monoclinic Li2Ga2SeTe3 (C2, monoclinic) was studied in LDA, where its calculated E_g (direct) equals 1.810 eV.